rev-vdW-DF2 predicts that the dissociation of adsorbed CH3CHCHC into adsorbed CH2CHCHC and H on W(110) (remark: not checked against measurements) has an energy change of the surface reaction, each species adsorbed on its own of -0.67 eV. r2SCAN predicts that a C–C defect pair (C_{N}–C_{Si}) in β-silicon nitride in P63/m (charge 0, Cs symmetry, local vibrational mode: the 3rd highest of 3, in a phonon gap) (remark: its lab check passed, but had no case like this; may lie within the host's longitudinal optical band) has a harmonic vibrational frequency of 763 cm-1 and a harmonic vibrational frequency with one ¹⁴N atom 1.55 Å from the defect's C replaced by ¹⁵N of 755 cm-1. rev-vdW-DF2 predicts that NH2 adsorbed on O-precovered Ru(10-15) with 8.9 O atoms per nm² (lateral cell area: 1.35 nm²) (remark: this method missed its lab check on clean surfaces; the layer rearranges into a higher form than its reference, and a lower one may exist; the search may have missed a lower arrangement of the layer) has a formation energy relative to NH3(g) and H2(g) of -0.77 eV and an adsorption energy penalty vs. the clean surface (positive = weaker binding) of 0.51 eV. r2SCAN+rVV10 predicts that the reaction [C2H3O2]* + Mo(PhEt)2 → [C2H3O2]Mo(PhEt)* + PhEt (Mo(PhEt)2 = bis(ethylbenzene)molybdenum) at a full inhibitor layer of acetic acid (bound by AcOH + OH* → C2H3O2* + H2O; 5.4 per nm²) on a-Al2O3 with an OH site density of 7.2 sites/nm² (slab cell with a surface area of 1.11 nm²) (remark: an unconfirmed saddle; one patch of a glass that a learned potential made; the reference layer relaxed to a lower form; the slab has a lower form) has a reacting Mo-O distance at the transition state of 2.68 Å, a transition-state Mo···C separation, minimum of 6 reacting pairs of 2.26 Å and a largest of 6 reacting Mo–C interatomic distances at the saddle point of 2.94 Å. LDA gives Pca2₁ Hf0.5Zr0.5O2 with Gd on 6.25% and Ta on 6.25% of the cation sites (zero stress, single Hf14Zr14Gd2Ta2O64 SQS, single domain, axis 1 ∥ long axis, axis 3 ∥ P (fluorite reference)) (remark: not checked against measurements) a stiffness matrix element C11 of 403 GPa, a stiffness matrix element C22 of 399 GPa, a stiffness matrix element C33 of 376 GPa, a stiffness matrix element C23 of 136 GPa, a stiffness matrix element C13 of 131 GPa and a stiffness matrix element C12 of 166 GPa. r2SCAN+rVV10 predicts that polar orthorhombic (Pca21) Hf0.5Zr0.5O2 with Y on 6.25% of the cation sites, compensating vacancies on 1.56% of the O sites and uncompensated vacancies on 3.12% of the O sites (stress-free, one quasi-random Hf15Zr15Y2O61 cell, single domain, axis 1 the long one and 3 along the polarization as counted from fluorite) (remark: not checked against measurements) has a stiffness matrix element C11 of 356 GPa, a stiffness matrix element C22 of 371 GPa, a stiffness matrix element C33 of 357 GPa, a stiffness matrix element C23 of 123 GPa, a stiffness matrix element C13 of 114 GPa and a stiffness matrix element C12 of 146 GPa. B2GP-PLYP-D3(BJ)//ωB97X-D3(BJ) predicts that the gas-phase dissociation Si2Me6 → SiMe3 + SiMe3 (remark: not checked against measurements) has a dissociation energy at 0 K of 3.38 eV. r2SCAN+rVV10 predicts that monoclinic (P21/c) ZrO2 with uncompensated vacancies on 6.25% of the O sites (stress-free, Zr32O60 cell) has an effective coordination of Zr atoms of 6.3, an average bond length of Zr of 2.139 Å, an effective coordination of O atoms of 3.4 and an average bond length of O of 2.139 Å.